First-principles data

Sb₂AgTe₄ (P3m1, #156) / r2SCAN+rVV10 / formation enthalpy 0.06 eV/atom
InGa₂S₃ (C2/m, #12) / PET-OMAD-S+D3(BJ) (machine-learned potential) / formation enthalpy -0.64 eV/atom